compound  space group  system  functional  remark  result  measured
Mn2Cl2BrI  Cm  substitutional Cu impurity at the Mn site (Cu_Mn) (next to 3 Br and 3 Cl), sublattice concentration 1/8  DFT-LDA  doubtful: it includes the strain energy of another functional's geometry  substitution energy 0.76 eV  -
Hf3CrAl2C2  P3m1  neutral O interstitial defect (O_i), 32-atom simulation cell  mBEEF  -  electronic density of states near the Fermi level (within about 0.4 eV) 0.322 states/eV per atom; spin polarisation in the vicinity of the Fermi level 2.61 %; net spin magnetisation per cell 8.139 μB; largest local magnetic moment (spin contribution) 2.497 μB  -
Ta4GeS7  R3m  middle pair  hybrid DFT (HSE06)  doubtful: it includes the strain energy of another functional's geometry  E_int of the pair (< 0 for attraction) 0.237 eV  -
HfZr3N4  P4/mmm  -  DFT (r2SCAN)  -  E_f -1.93 eV atom⁻¹  -
copper(II) tetracyanoborate  C2/m  -  rVV10  -  net magnetization 0.05 Bohr magnetons per atom  -
Ti4O5  I4/m  Nb substituting for Ti, 1 in 16  hybrid DFT (HSE06)  doubtful: the cell isn't fully relaxed  substitution energy 1.40 eV  -
FeNiSe4  P21/c  (001) facet, 11.5 Å thick  BEEF-vdW  -  electronic density of states near the Fermi level (within about 0.2 eV) 0.521 states/eV per atom; spin polarisation in the vicinity of the Fermi level 6.77 %; largest local magnetic moment (spin contribution) 0.599 μB  -
HfNb2TiO8  Cmm2  (100) facet, 10.1 Å thick  DFT (r2SCAN)  doubtful: the cells may differ in a second way, such as a distortion that only some of them made, so their differences needn't come from the stated change  net magnetization 0.09 Bohr magnetons per atom  -
Zr5TiZn4  P4/mmm  neutral Ti vacancy, 40-atom cell, from the pure elements  r²SCAN+SOC  doubtful: it includes the strain energy of another functional's geometry  energy of formation 2.04 eV  -
sodium disulfide  I4/mmm  -  DFT (PBEsol)  -  density 1.608 g/cm³; average distance from each atom to its closest neighbor 2.456 Å; mean nearest-neighbour (NN) distance of sodium for a coordination number of 4 2.799 Å  NaS (α, Na2O2 type, P-62m): density = 2.01 g/cm³
CuHgSeBr  Pmma  substitutional Sb impurity at the Hg site (Sb_Hg) (site 2 of 2), sublattice concentration 1/8  DFT (r2SCAN)  -  substitution energy 1.92 eV  -
GdCu2In  Fm-3m  (110) facet, 9.3 Å thick  DFT (r2SCAN)  -  electronic density of states near the Fermi level (within about 0.2 eV) 0.566 states/eV per atom; spin polarisation in the vicinity of the Fermi level -1.83 %; largest local magnetic moment (spin contribution) 6.895 μB  -
YZr2Zn  P4mm  (110) facet, 9.3 Å thick  DFT (PBEsol)  -  electronic density of states near the Fermi level (within about 0.2 eV) 1.387 states/eV per atom  -
K2Mo3As3  P-6m2  -  r²SCAN+SOC  -  electronic density of states near the Fermi level (within about 0.4 eV) 0.487 states/eV per atom  -
indium sulfide  P-1  substitutional Bi impurity at the S site (Bi_S) (site 1 of 3), sublattice concentration 1/18  DFT (PBEsol)  -  lattice parameter a 3.924 Å; unit-cell parameter b 6.484 Å; unit-cell edge length c 10.04 Å; average bond length at the dopant site (4 nearest neighbors) 2.979 Å; change in average atomic volume 6.781 %  -
Mg2Sc3Ni2  -  (110) film, about 11 Å thick (on the ordered crystal's own axes)  HSEsol  -  electronic density of states near the Fermi level (within about 0.2 eV) 0.598 states/eV per atom; spin polarisation in the vicinity of the Fermi level 14.79 %; largest local magnetic moment (spin contribution) 0.644 μB  -
Ca6AuSb2  P-62m  (10-10) facet, 7.1 Å thick  HISS  -  electronic density of states near the Fermi level (within about 0.2 eV) 0.522 states/eV per atom  -
AgCrTiS4  P2/m  -  DFT (r2SCAN)  -  lattice parameter a 5.980 Å; unit-cell parameter b 3.487 Å; unit-cell edge length c 12.71 Å  -
Cd8SSe2Te5  Pmm2  neutral antisite Se on the Te sublattice (Se_Te) (site 1 of 3), 32-atom simulation cell  hybrid DFT (HSE06)  -  calculated widest gap in the density of states around EF 1.196 eV; calculated gap between the highest occupied and lowest unoccupied levels 1.196 eV  -
YCo2BGe  -  (100) slab, thickness ≈ 7 Å, indices referred to the ordered cell  BLYP  -  electronic density of states near the Fermi level (within about 0.2 eV) 0.489 states/eV per atom  -
Pd3Cu  P63/mmc  (0001) surface, 6.7 Å film  BEEF-vdW  -  surface energy per unit area 1.28 J/m2  -
Mn2CoAl  F-43m  substitutional Au impurity at the Al site (Au_Al), 25% Au doping  PBEsol+SOC  doubtful: the moment doesn't fit the electron count, so bands are partly filled on this k-mesh  net spin magnetisation per cell 28.98 μB; largest local magnetic moment (spin contribution) 3.173 μB; largest magnitude of the atomic orbital moment μL 0.050 μB  -
Mg2NF  Fd-3m  -  LC-ωPBE  -  median energy of optical transitions 15.45 eV  -
Hf2Se3  P21/m  -  PET-MAD-S 1.6 (machine-learned potential)  -  G_VRH 41.44 GPa; Hill Young's modulus EH 103.4 GPa; Poisson's ratio (Hill) 0.247; longitudinal wave speed cL in a polycrystal 3.775 km s⁻¹; S-wave velocity of the polycrystalline material 2.188 km s⁻¹; Debye temperature ΘD from the average sound velocity 255.0 K  -
Hf3VZn8  Cm  -  DFT (r2SCAN)  -  electronic density of states near the Fermi level (within about 0.4 eV) 0.455 states/eV per atom; spin polarisation in the vicinity of the Fermi level -10.21 %; largest local magnetic moment (spin contribution) 2.648 μB  -
HfTi2Si2  P4/mbm  (101) facet, 6.0 Å thick  DFT (PBEsol)  -  surface energy per unit area 2.53 J/m2  -
Mg4AgGa5  P4/mmm  (101) facet, 11.9 Å thick  SevenNet-0 (machine-learned potential)  doubtful: the cells may differ in a second way, such as a distortion that only some of them made, so their differences needn't come from the stated change  surface energy per unit area 0.57 J/m2  -
TaSnS2Se2  P-3m1  substitutional N impurity at the S site (N_S), sublattice concentration 1/8  r²SCAN+D3(BJ)  doubtful  substitution energy 2.24 eV  -
Zr4NiS8  C2/m  (100) facet, 12.5 Å thick  hybrid DFT (HSE06)  -  calculated bandgap 0.00 eV  -
Ti6Ir7Al16  Fm-3m  Ga substituting for Al (13-fold site), 1 in 16  hybrid DFT (HSE06)  doubtful  electronic density of states near the Fermi level (within about 0.4 eV) 0.384 states/eV per atom  -
BiGaSnTe  R3m  -  OFR2  -  calculated bandgap 0.00 eV  -
YFe4Ge2  -  (100) slab, approximately 7 Å thick  BEEF-vdW  -  net magnetization 0.71 Bohr magnetons per atom  -